Calculated properties

Crystal & Space group & Functional & Mean atoms-in-molecules (AIM) basin volume for Sr [Å³] & Mean atoms-in-molecules (AIM) basin volume for La [Å³] & Mean atoms-in-molecules (AIM) basin volume for Cr [Å³] & Mean atoms-in-molecules (AIM) basin volume for O [Å³] \\
\hline
SrLa₃Cr₄O₁₂ & Cm, #8 & r2SCAN+U & 15.2 & 17.1 & 7.1 & 11.4 \\